At the DFT (r2SCAN) level, In2Ga2Al3Sb7 (space group No. 160) shows an effective mass of electrons of 0.04 m₀.
According to DFT (PBEsol), Ra2SH2 (space group No. 139) has an effective mass of electrons of 0.34 m₀.